Calculated properties

Compound	Space group	Functional	ρ_calc [g/cc]	Formation energy ΔEcp relative to the most competing phases [meV per atom]	Atomization energy per atom [eV per atom]
Cd1 Ge2 Li3 Na1 Se6 Te1	Cc	r²SCAN+rVV10	4.13	21	3.27